{"formula": "SiP2O7", "sg": "P63/m", "case": "V on Si's site, in the growth that favours it most", "xc": "r2SCAN with HSE06 band edges", "defect formation energy at the valence band maximum (q = +1) [eV]": -1.79, "defect formation energy at the valence band maximum (q = 0) [eV]": 0.41}